DFT results

compound, symmetry, system, theory, remark, smallest-magnitude principal value of the ²⁹Si hyperfine tensor [MHz], ²⁹Si hyperfine parameter A2 (principal values ordered by magnitude) [MHz], ²⁹Si A-tensor eigenvalue of greatest magnitude [MHz]
diamond cubic silicon, -, "sulfur-platinum pair (S_{Si}–Pt_{Si}), charge +1, spin 1/2, about C1 symmetry, nucleus: Si with 4 Si at 2.35 to 2.36 Å, 5.94 Å from the atom with the most spin", DFT-HSE06, the isotropic part lacks core polarization, -21.9, -22.5, -35.2
4H-silicon carbide, -, "magnesium-arsenic pair (Mg_{Si}–As_{Si}), 4H polytype, charge +1, spin 1, on the hexagonal site of Si and the quasi-cubic site of Si, about Cs symmetry, nucleus: Si with 4 C at 1.85 to 1.89 Å, 3.77 Å from the atom with the most spin, mean of 2 alike", DFT-HSE06, the isotropic part lacks core polarization, 11.7, 14.6, 15.1
β-Si3N4, P63/m, "interstitial Ag, charge 0, spin 1/2, about C3h symmetry, nucleus: Si with 4 N at 1.72 to 1.77 Å, 2.71 Å from the atom with the most spin, mean of 3 alike", DFT-HSE06, the isotropic part lacks core polarization, 1.85, 4.70, 5.07